A Ga atom (neighbours O at 1.81, 1.82, 1.86 and 1.90 Å; nearest metal Zn at 3.09 Å; 2.46 Å from the defect) at interstitial H (charge +1; as a hydroxyl; nearest metals Ga at 2.5 Å, Ga at 2.6 Å, In at 2.6 Å, Ga at 2.9 Å and Zn at 3.1 Å) in InGaZnO4 (amorphous) was studied in r2SCAN (remark: such values missed their lab check; a learned potential made the glass), where its quadrupole coupling C_Q of ⁷¹Ga equals -18.0 MHz and its field-gradient asymmetry η equals 0.31.